DFT results

| formula | symmetry | theory | remark | result |
|---|---|---|---|---|
| Ga₂Mn₃O₁₂Si₃ garnet | - | r2SCAN+U | the magnetic order is undecided | highest magnetic moment on any atom 4.38 Bohr magnetons; volume magnetization μ_0M 0.00 T; energy gain of the FM state over the most stable alternative spin configuration -3 meV per magnetic atom |
| Fe₃HgO₃₂P₈Zn₈ | P1̄ | r2SCANh | the magnetic order is undecided | highest magnetic moment on any atom 3.55 Bohr magnetons; volume magnetization μ_0M 0.22 T |
| Ti3V2O9 | C2/c | HSE06 hybrid DFT | - | highest magnetic moment on any atom 1.45 Bohr magnetons; volume magnetization μ_0M 0.00 T; energy gain of the FM state over the most stable alternative spin configuration -5 meV per magnetic atom |
| LiO₄TiV | Imma | r2SCAN+U+rVV10 | - | highest magnetic moment on any atom 1.48 Bohr magnetons; volume magnetization μ_0M 0.00 T; energy gain of the FM state over the most stable alternative spin configuration -8 meV per magnetic atom |